Calculated properties

Formula & Symmetry & Case & Functional & Remark & Result \\
\hline
Pd2CuAg5 & P4/mmm & (112) surface & r2SCAN & on (112), nearest to Pd & ΔE‡_diss(H$_2$*, r²SCAN) 0.28 eV; r²SCAN transition state energy for dissociative chemisorption of H$_2$ -0.04 eV; E$_{FS}$(H$_2$ dissociation, adjacent fragments, r²SCAN) -0.34 eV \\
GdAlSi & I41md & (112) surface & r2SCAN & - & ΔE‡_diss(H$_2$*, r²SCAN) 0.38 eV; kinetic barrier to dissociative adsorption of H$_2$ gas with the r2SCAN meta-GGA 0.14 eV; E$_{FS}$(H$_2$ dissociation, adjacent fragments, r²SCAN) -0.94 eV; r²SCAN transition state energy for dissociative chemisorption of H$_2$ 0.14 eV; E$_{ad}$ (intact H$_2$, r2SCAN) -0.24 eV \\
tetragonal gadolinium rhodium silicide (GdRhSi$_3$) & I4mm, no. 107 & (001) facet & r2SCAN & - & ΔE‡_diss(H$_2$*, r²SCAN) 0.48 eV; kinetic barrier to dissociative adsorption of H$_2$ gas with the r2SCAN meta-GGA 0.40 eV; E$_{FS}$(H$_2$ dissociation, adjacent fragments, r²SCAN) 0.37 eV; r²SCAN transition state energy for dissociative chemisorption of H$_2$ 0.40 eV; E$_{ad}$ (intact H$_2$, r2SCAN) -0.08 eV \\
orthorhombic yttrium thorium phosphide (Y$_3$ThP$_4$) & Cmmm, no. 65 & (100) facet & r2SCAN & - & ΔE‡_diss(H$_2$*, r²SCAN) 1.34 eV; kinetic barrier to dissociative adsorption of H$_2$ gas with the r2SCAN meta-GGA 1.21 eV; E$_{FS}$(H$_2$ dissociation, adjacent fragments, r²SCAN) 1.01 eV; r²SCAN transition state energy for dissociative chemisorption of H$_2$ 1.21 eV; E$_{ad}$ (intact H$_2$, r2SCAN) -0.13 eV \\
ZrNi2Si2 & I4/mmm & (103) surface & r2SCAN & on (103), nearest to Ni & ΔE‡_diss(H$_2$*, r²SCAN) 0.33 eV; r²SCAN transition state energy for dissociative chemisorption of H$_2$ -0.10 eV; E$_{FS}$(H$_2$ dissociation, adjacent fragments, r²SCAN) -0.36 eV \\
Ni6Si2B & P-62m & (11-21) surface & r2SCAN & on the NiB side of (11−21), nearest to Ni & ΔE‡_diss(H$_2$*, r²SCAN) 0.01 eV; r²SCAN transition state energy for dissociative chemisorption of H$_2$ -0.64 eV; E$_{FS}$(H$_2$ dissociation, adjacent fragments, r²SCAN) -1.29 eV \\
HfNi2Si2 & I4/mmm & (103) surface & r2SCAN & on (103), nearest to Ni & ΔE‡_diss(H$_2$*, r²SCAN) 0.37 eV; r²SCAN transition state energy for dissociative chemisorption of H$_2$ -0.03 eV; E$_{FS}$(H$_2$ dissociation, adjacent fragments, r²SCAN) -0.30 eV \\